- ZnHgS2 (P-4m2): LDA (remark: doubtful: it includes the strain energy of another functional's geometry) energy of mixing from ZnS and HgS in the F-43m structure 18.76 meV/atom